{"formula": "indium(III) phosphide (InP)", "case": "Nb dopant on an In site (Nb_In), total magnetic moment 1 μB for q = +1 and 2 μB for q = 0", "xc": "HSE06", "remark": "such energies were too low in their lab check", "vertical emission energy for radiative capture of an electron by the defect in charge state +1 [eV]": 0.58, "vertical optical transition energy for electron ionization at q = 0 [eV]": 0.87, "vertical emission energy for recombination of a valence band hole with the defect in charge state 0 [eV]": 0.48, "vertical photoionisation energy for hole release from charge state +1 [eV]": 0.77}
{"formula": "methylated silica glass (SiCOH) with equal numbers of methyl groups and Si atoms (simulation cell Si₂₂C₂₂O₃₃H₆₆)", "case": "reaction Si-O + H2S → Si-SH + H-O of one molecule with one Si-O bond, scission of a representative 1.62 Å bond, with 3 O and 1 C around the attacked silicon and 2 Si subtending 148° at the leaving oxygen", "xc": "r2SCAN+rVV10", "remark": "barely checked against measurements; the glass is a bond-switching model; probably about 0.2 eV too low, to judge by coupled cluster on molecules", "TS energy (relative to the isolated molecule and bare glass) [eV]": 1.68, "reaction barrier measured from the molecule's most stable state beside the bond [eV]": 2.12}
{"formula": "a-InGaZnO (In:Ga:Zn = 2:3:1)", "case": "Ga atom (bonded to 4 O; to 5 O without the defect; 3.70 Å from the defect) at interstitial H (charge -1; as a hydroxyl; nearest metals Ga at 2.3 Å, Zn at 2.5 Å, Zn at 2.8 Å, Ga at 2.9 Å and In at 2.9 Å)", "xc": "LAK on r2SCAN geometries", "remark": "such values missed their lab check; a learned potential made the glass; it may ionize in a larger cell; metals trap two of the electrons, and in HSE06 such forms are almost never as stable as charge +1", "⁷¹Ga quadrupolar coupling constant C_Q [MHz]": -24.7}
{"formula": "6-layer WSe₂ in AbA BcB CaC BcB CaC AbA stacking", "case": "registry given bottom first, anions in caps", "xc": "rev-vdW-DF2 with spin-orbit coupling", "remark": "not checked against measurements", "valence-band maximum (VBM) at K vs. vacuum above the slab [eV]": -5.085, "VBM weight on layer 1 from the bottom [%]": 0.00, "VBM weight on layer 2 from the bottom [%]": 0.00, "VBM weight on layer 3 from the bottom [%]": 0.00, "VBM weight on layer 4 from the bottom [%]": 0.00, "VBM weight on layer 5 from the bottom [%]": 1}
{"formula": "4H-carborundum", "case": "As dopant on a Si site next to a B dopant on a Si site (As_Si–B_Si), 4H polytype, charge 0, on the Si site with 4 C at 1.88 to 1.89 Å and the Si site with 4 C at 1.89 to 1.90 Å, atom: C with 1 B at 1.77 Å, 2 Si at 1.90 to 1.91 Å and 1 As at 1.93 Å, 1.8 Å from the defect", "xc": "r2SCAN ΔSCF", "remark": "such values missed their lab check", "C 1s core-level shift relative to the same site in the perfect crystal [eV]": 0.56, "C 1s binding energy minus its site-averaged value in the defect-free lattice [eV]": 0.58, "initial-state C 1s binding-energy shift with respect to the corresponding site in the pristine crystal [eV]": 0.73, "final-state relaxation contribution to the C 1s BE shift from the perfect-lattice value at the same site [eV]": -0.17}
{"formula": "(Al, Nb)-codoped t-HfO₂ (P42/nmc) with dopants on 6.25% and 6.25% of cation sites, respectively", "case": "lattice-matched to the polar phase's (001) plane under +2% biaxial strain, own minimum-energy orientation, cation disorder from a single Hf₂₈Al₂Nb₂O₆₄ SQS", "xc": "r2SCAN+rVV10", "remark": "the tetragonal cell is distorted, and is tetragonal only on average", "average bond length lav of Nb [angstrom]": 1.992}
{"formula": "aqueous-phase scission of the indium–oxygen bond in In(OH)F(H₂O)-OIn(OH)₂(H₂O) (a molecular model for In₂O₃) by H₃PO₄", "case": "3 added explicit waters, c(etchant) = 1 mol/L, via initial addition of the new group to the metal", "xc": "ωB97M-V/C-PCM//B3LYP-D4", "remark": "this method missed its lab check; the metal has fewer neighbors than in many solids, so may react far more easily than its film; the metal may hold too few waters; ωB97M-V's barriers on metals are below measured ones; forms with a further bridge, which can be much lower, were left out", "Gibbs energy of activation at 25 °C taken as the largest increase from the reactants or any preceding minimum [kJ/mol]": 49.6, "base-10 logarithm of the per-bond Eyring rate in s⁻¹ at 25 °C and an etchant concentration of 1 mol L⁻¹": 4.1}
{"formula": "bare Cu(111)", "case": "Ti atom (bonded to 4 O) of intact adsorbed Ti(OiPr)4, coverage 0.67 per nm²", "xc": "r2SCAN on r2SCAN+rVV10 geometries", "ground-state q_Bader(Ti) [e]": 2.21, "Bader charge of Ti with the core hole (hole charge included) [e]": 1.87, "Bader electron gain ΔN of the adsorbate in response to core ionization (overestimates the transferred charge)": 1.08}
{"formula": "α-tungsten monoboride", "case": "single-crystalline, (100) top surface, in-plane current with I ⟂ [010], specularity parameter p = 0 at all surfaces", "xc": "r2SCAN + a Boltzmann size-effect model", "remark": "not checked against measurements; its bulk resistivity comes from a calculation that missed its lab check", "thin-film resistivity at 295 K and 5 nm thickness [μΩ·cm]": 33.5, "thin-film resistivity at 295 K and 10 nm thickness [μΩ·cm]": 26.2, "thin-film resistivity at 295 K and 20 nm thickness [μΩ·cm]": 22.3}
{"formula": "H* on Si-terminated ZrSi₂(021)", "case": "b > a > c, H at 1.6 atoms nm⁻², global-minimum site", "xc": "rev-vdW-DF2", "largest host-lattice atomic displacement u_max [angstrom]": 0.19, "strain energy in the host matrix [eV]": 0.08}
{"formula": "HfZrO4", "sg": "Pc", "case": "W on Hf's site next to interstitial H, polar orthorhombic phase, Hf and Zr in alternate (001) planes, charge +1, C1 symmetry, local vibrational mode: the highest of 3, mainly a stretch of O-H", "xc": "r²SCAN", "harmonic wavenumber [1/cm]": 3562, "harmonic wavenumber with deuterium substituted for the hydrogen atom of the defect [1/cm]": 2591, "harmonic wavenumber after ¹⁶O → ¹⁸O isotopic substitution of one oxygen atom 0.97 Å from the defect's hydrogen [1/cm]": 3551}
{"formula": "IrCl adsorbed on an IrSi(011) slab (axes b < a < c), Si-terminated and precovered with 2.5 Cl per nm²", "case": "surface cell area 1.57 nm²", "xc": "r2SCAN+rVV10//rev-vdW-DF2", "remark": "the same calculation in rev-vdW-DF2 missed its lab check on clean surfaces", "E_form (ref. Ir(s), HCl(g), H₂(g)) [eV]": -0.17, "shift in adsorption energy vs. the clean surface (positive if weaker) [eV]": 0.08}